Computed values

* RbSrPS4 in P2_1/m: r2SCAN+rVV10 hole effective mass along the b axis 0.49 m_0, hole effective mass at 2° from the a axis 6.5 m_0, hole effective mass at 2 degrees from the direction perpendicular to the ab plane 44 m_0
* CaHBr2 in C2/m: r2SCAN+rVV10 valence-band hole effective mass at an angle of 6° to the reciprocal axis a* 1.2 m_0, hole effective mass along the b axis 4.1 m_0, hole effective mass at 6 degrees from the crystallographic c direction 5.3 m_0
* Cs4H2BrF in Imma: r2SCAN+rVV10 hole effective mass along the b axis 5.9 m_0, hole mass parallel to the c-axis 35 m_0, a-axis hole mass m_h,a 44 m_0
* C10H10FNO3S in P-1: r2SCAN+rVV10 hole mass m_h at 15° off the b-axis 1.8 m_0, hole effective mass at 15 degrees from the crystallographic c direction 5.8 m_0
* Rb2CdI2Cl2 in Ama2: r2SCAN+rVV10 hole mass parallel to the c-axis 10 m_0, hole effective mass along the b axis 10 m_0, a-axis hole mass m_h,a 30 m_0
* UH2Cl2 in R-3m: r2SCAN+rVV10 m_h (∥ ab) 1.8 m_0
* CoFeAlSe4 in P4_122: r2SCAN m_h (∥ ab) 4.5 m_0, hole mass parallel to the c-axis 9.5 m_0
* LiMn2SbO6 in R3: r2SCAN+U m_h (∥ ab) 1.5 m_0, hole mass parallel to the c-axis 1.4 m_0
* C17H16Cl2N2 in P-1: r2SCAN+rVV10 effective mass of holes at an angle of 3° to [110] 0.90 m_0, effective mass of holes at an angle of 22° to [1−10] 10 m_0, hole effective mass at 15 degrees from the direction perpendicular to the ab plane 39 m_0
* Tutton's salt Cs2Mn(SO4)2·6H2O: r2SCAN+U hole effective mass at 20° from the a axis 36 m_0
* MgMn2F6 in R-3: r2SCAN+U m_h (∥ ab) 20 m_0
* RbErP2O7 in P2_1/c: r2SCAN hole effective mass at 7 degrees from the direction perpendicular to the ab plane 6.2 m_0, hole effective mass along the b axis 9.2 m_0, hole effective mass at 7° from the a axis 27 m_0
* CaSc2Po4 in P2/m: r2SCAN+rVV10 a-axis hole mass m_h,a 0.21 m_0, hole effective mass along the b axis 0.23 m_0, hole effective mass perpendicular to the ab plane 0.77 m_0
* Zn2AlO2N in Cmc2_1: r2SCAN hole mass parallel to the c-axis 0.68 m_0, hole effective mass along the b axis 3.8 m_0, a-axis hole mass m_h,a 4.2 m_0
* Ag2MnGeS4 in I-4: r2SCAN m_h (∥ ab) 2.4 m_0, hole mass parallel to the c-axis 4.9 m_0
* KFeInH6 in P312: r2SCAN m_h (∥ ab) 8.1 m_0
* Ag7NbS6 in P1: r2SCAN effective mass of holes at an angle of 11° to [101] 1.1 m_0, effective mass of holes at an angle of 26° to [110] 2.1 m_0, effective mass of holes at an angle of 24° to [111] 2.9 m_0
* BaB2TeO6 in R-3: r2SCAN m_h (∥ ab) 3.1 m_0, hole mass parallel to the c-axis 3.5 m_0
* C8H16Cl2N4O2 in P2_1: r2SCAN+rVV10 hole effective mass along the b axis 6.3 m_0
* LiHoS2 in R-3m: r2SCAN m_h (∥ ab) 2.2 m_0, hole mass parallel to the c-axis 0.45 m_0
* Fr2TiTe3O12 in R-3m: r2SCAN m_h (∥ ab) 4.2 m_0, hole mass parallel to the c-axis 1.8 m_0
* MgMn4Ta4Nb4O24 in P1: r2SCAN+U valence-band hole effective mass at an angle of 16° to the reciprocal axis a* 4.6 m_0, hole mass m_h at 16° off the b-axis 26 m_0
* NaTlBr2 in R-3m: r2SCAN+rVV10 m_h (∥ ab) 1.6 m_0, hole mass parallel to the c-axis 0.37 m_0
* C12H9BrN2 in P-1: r2SCAN+rVV10 hole effective mass at 15 degrees from the crystallographic c direction 2.1 m_0, effective mass of holes at an angle of 25° to [1−10] 5.9 m_0, effective mass of holes at an angle of 25° to [110] 22 m_0